DFT results

| Compound | Space group | Theory | Remark | Net magnetic moment [μB/atom] |
|---|---|---|---|---|
| Sr2Sb2O5 | P21/m | HSE06 | - | 0.00 |
| intermetallic Dy2PdZn16 | R3m | r²SCAN | 4f moments left out | 0.00 |
| In2CdGeP4 | I-42m | HSE06+D3 | - | 0.00 |
| Mg2Ge2As3P | C2 | r²SCAN | - | 0.00 |